DFT results

Si-I, Au–S complex (Au_Si–S_Si), charge 0, spin 1/2, about Cs symmetry, nucleus: Au with 3 Si at 2.35 to 2.38 Å and 1 S at 2.77 Å, part of the defect and with the most spin by HSE06 (remark: transition-metal guests' couplings missed their lab check; the orbital term is left out, and may be large) → isotropic part of the ¹⁹⁷Au hyperfine tensor -45.0 MHz, ¹⁹⁷Au anisotropic hyperfine coupling b (A_∥ = a + 2b) 20.7 MHz